DFT results

ordered Sr0.75Ca0.25Sb2 (Cm) / vdW-DF-cx / energy of mixing ΔE_mix (reference states: SrSb2 and CaSb2, both in space group P21/m) 5.191 meV atom⁻¹